C12H32N2S9 [C2, No. 5]; rVV10 (remark: doubtful); CBM effective mass: 4.30 m₀
C7H7ClO4 [P-1]; PBEsol+D3(BJ) (remark: doubtful); CBM effective mass: 7.03 m₀
C2H8N2 [P2_1/c, No. 14], at 3 GPa; HSE06+D3; CBM effective mass: 0.59 m₀
Pb4ZnS5 [R-3m, No. 166], on the lattice of Pb4CdS5; DFT-r2SCAN; CBM effective mass: 0.28 m₀